crystal  system  functional  remark  result
free pair of neutral rhenium and bismuth atoms  lowest electronic state found  scalar-relativistic r2SCAN  -  splitting between the two lowest-energy electron configurations found (R = 0.45 Å) 0.96 eV; splitting between the two lowest-energy electron configurations found (R = 0.5 Å) 0.53 eV; splitting between the two lowest-energy electron configurations found (R = 1.5 Å) 0.27 eV; splitting between the two lowest-energy electron configurations found (R = 1.6 Å) 0.91 eV; splitting between the two lowest-energy electron configurations found (R = 1.8 Å) 0.46 eV; splitting between the two lowest-energy electron configurations found (R = 2 Å) 0.50 eV
one O atom replacing one Al atom 5.7 Å under the Al-terminated (100) face of NiAl  O relaxes off the site  rev-vdW-DF2  -  height h of O above the top atoms of the bare surface -5.71 angstrom; O displacement from the ideal lattice site 1.25 angstrom; d_min(O–Al) 1.79 angstrom; d_min(O–Ni) 2.09 angstrom; net Bader charge of O -1.26 e; largest host-lattice atomic displacement u_max 0.16 angstrom
decomposition of adsorbed Rh(CH₂CHCH₂)(CO)₂ to adsorbed Rh(CH₂CHCH₂)(CO) and adsorbed CO on the Rh(111) surface  -  optB88-vdW//rev-vdW-DF2  the same calculation in rev-vdW-DF2 missed its lab check  E_a from the adsorbed reactant 0.26 eV; apparent activation energy relative to the gas-phase reactant -2.99 eV
the gas-phase dissociative electron attachment e⁻ + PtBr2 → PtBr⁻ + Br  -  ωB97M-V//ωB97X-D3(BJ)  not checked against measurements  0 K thermochemical threshold energy 0.72 eV
isolated Mo adatom on Mo(110) with 0.25 ML of Ir substituted into the surface layer  -  PBEsol  the same calculation in r2SCAN+rVV10 missed its lab check on metal adatoms; the added element's arrangement is assumed  adatom adsorption energy, E_ads = E(slab+atom) − E(slab) − E(atom) -6.192 eV
hcp Ru(0001) / 3 atomic planes of Ta-terminated rock-salt TaN(111) / CsCl-type NiAl(110) junction  listed from the bottom up, matched at 21:16:11 surface cells, strained by up to 2.9%, each crystal's close-packed rows turned from the last one's by 11° then 11°  r2SCAN  an idealized interface  lower-interface interlayer spacing, Ru–TaN 2.25 angstrom; nearest-neighbor Ru-N distance (shortest) across the lower TaN/Ru interface 3.51 angstrom; nearest-neighbor Ru-Ta distance (shortest) across the lower TaN/Ru interface 2.45 angstrom
amorphous mixed oxide of indium, gallium and zinc in the atomic proportions 1:1:4  Zn atom (bonded to 4 O; 2.62 Å from the defect) at an O vacancy holding two H (charge +2; as one H on metal and a hydroxyl; the missing O was bonded to 2 Ga and 1 Zn; nearest metals Ga at 1.8 Å, Zn at 1.9 Å, Ga at 2.0 Å, Ga at 3.2 Å and Ga at 3.4 Å)  r2SCAN  not checked against measurements; a learned potential made the glass; without the cell's charged background, about 0.2 eV higher per unit of positive charge; with the core hole its sign may differ  Zn 1s XPS binding energy shift (initial-state approximation) referenced to the mean of all Zn sites in the defect-free film 0.09 eV; initial-state Zn 1s core-level binding energy shift relative to the same atom in the defect-free structure 0.14 eV
gas-phase dissociative ionization e⁻ + MgEt(NH2) → MgEt + NH2⁺ + 2 e⁻  -  ωB97M-V//ωB97X-D3(BJ)  not checked against measurements  0 K thermochemical threshold energy 14.73 eV